Computed values

Crystal	Symmetry	Case	experimental value	Method	Remark	net spin moment [μB per atom]
hexagonal Ni6ZnGe	P-6m2	in the unit cell of Ni6ZnSn	-	GGA-PBEsol	-	0.14
Fe2Ir2Pd3	R3m	-	-	GGA-PBEsol	-	0.83
trigonal Cr2PdTe6	P-31m	-	-	WC	-	0.56
USbAs	P4/nmm	-	-	WC	-	0.47
tetragonal GdSBr	P4/nmm	-	-	r²SCAN	-	2.33
UHg2	P6/mmm	+3.6% biaxial strain in the (0001) plane	-	GGA-PBEsol	-	1.12
rhombohedral Mn12Si5	R32	-	-	LAK	-	2.30
monoclinic Mg2MnIBr5	Cm	↑↓↑↓ spin stacking of (001) planes	-	HSE	-	0.00
tetragonal UFe2P2	P4/nmm	+1.5% equibiaxial strain in (001), other strain components zero	-	GGA-PBEsol	-	0.05
rhombohedral CrFe5Pt	R3m	-	-	GGA-PBEsol	-	1.47
TiZrVTe6	Cm	-	-	r²SCAN+rVV10	-	0.21
trigonal Mo2VSe2Te4	P3m1	+2% equibiaxial strain in (0001), other strain components zero	-	r²SCAN+rVV10	-	0.12
orthorhombic TaMoIr2Co4	Amm2	-	-	HSE	doubtful: the cell isn't fully relaxed	0.89
L12 FePd3	-	FM	FePd3 (Cu3Au type, Pm-3m): saturation moment per atom 1 μB (approximate value)	DFT-LDA	-	1.06
ZrMnO4	P21/c	at 6 GPa	-	LAK	-	0.00
tetragonal NiNbGe2	P4/nmm	↑↓↑↓ spin stacking of (100) planes	-	GGA-PBEsol	-	0.00
orthorhombic Gd7Cu8Ge10	Cmmm	-	-	PBE+U	-	1.98
CoCu4Ag4	I4/mmm	-	-	SOGGA11	not the ground state	0.16
rhombohedral RbReF6	R-3	in the unit cell of CsReF6	-	GGA-PBEsol	-	0.25
orthorhombic Co2Ag3Ru3	Amm2	-	-	r²SCAN	-	0.74
orthorhombic Ru3Co	Immm	in the unit cell of Fe3Co	-	GGA-PBEsol	-	0.24
rhombohedral CrTeBr	R3m	-	-	HSE	-	1.00
Ti3Te4	C2/m	on the lattice of Ga3Te4	-	BEEF-vdW	-	0.57
tetragonal MnCoZn2	I4/mmm	pressurized to 9 GPa	-	r²SCAN	-	1.22